Computed values

At the r2SCAN+rVV10 with HSE06 band edges level, Se on Cd's site in Cd4SeS3 (R3m) (site 3a at 0 0 0.5) (remark: further charges may be stable) shows a (+1/0) defect level above the top of the valence band of 0.37 eV, a (+1/0) defect level below the bottom of the conduction band of 1.34 eV, a (0/−1) defect level above the top of the valence band of 1.55 eV and a (0/−1) defect level below the bottom of the conduction band of 0.16 eV. At the r2SCAN meta-GGA level, the Sn3Zr5Se (0001) surface (No. 193) (Zr2Se termination above Zr3Sn3 and, on the other side, Zr3Sn3 termination above Zr2Se) shows a mean specific surface energy of 1.46 J/m2 and an average tensile surface stress (τ_11 + τ_22)/2 of 1.2 N/m.